First-principles data

Q: What does HSE06 give for AgGa5S8 [P-42m]?
A: The calculated E_gap is 2.33 eV.

Task: estimate the GW (G0W0 from r2SCAN) result for BaSi(PO4)2 [C2/m].
Answer: calculated E_gap 8.82 eV